[MACE-MPA-0 (machine-learned potential)] ZnCoTe2 [R-3m, No. 166]: formation energy per atom = -0.08 eV atom⁻¹
[PBE0] ordered GaP0.5As0.5 [R3m, No. 160], keeping the In2PAs lattice: calculated minimum direct energy gap = 0.442 eV [expt.: GaP0.5As0.5 (alloy, F-43m): smallest direct gap 2.04 eV (polycrystal, 1e+17 carriers per cm³, 300 K, electroreflectance)]